DFT results

crystal & case & functional & remark & quadrupole coupling C_Q of ⁶⁷Zn [MHz] \\
\hline
amorphous InGaZnO4 & Zn atom (bonded to 5 O; 3.40 Å from the defect) at interstitial H (charge -1; as H on metal; nearest metals Ga at 1.6 Å, Zn at 1.8 Å, Ga at 2.9 Å, In at 3.0 Å and Ga at 3.2 Å) & LAK on r²SCAN geometries & such values missed their lab check; a learned potential made the glass; usually not the lowest form at this charge; the sign means little, as η is near 1 & 15.8 \\